DFT results

Calculations on LaPtF7 (P21/c, #14) with r2SCAN with spin–orbit coupling yield a magnitude of the valence-band spin splitting of 0.00 meV, a spin-splitting coefficient αVB of 0.00 eV Å, a spin-splitting energy ΔE (CB) of 0.00 meV and a spin-splitting parameter α of the conduction band of 0.00 eV Å.